Computed values

scalar-relativistic LDA run on isolated neutral Fe–Pd diatomic system, b = 0 trajectory on the lowest electronic state found, as a function of relative translational energy (remark: not checked against measurements) finished: classical turning point at 1000 eV = 0.602 Å, classical turning point at 3000 eV = 0.4262 Å
scalar-relativistic ωB97M-V run on isolated neutral Sn–Os diatomic system, b = 0 trajectory on the lowest electronic state found, as a function of relative translational energy (remark: not checked against measurements; lacks spin-orbit coupling, which matters here) finished: classical turning point at 1 eV = 1.972 Å, classical turning point at 3 eV = 1.899 Å, classical turning point at 10 eV = 1.743 Å, classical turning point at 30 eV = 1.527 Å, classical turning point at 100 eV = 1.247 Å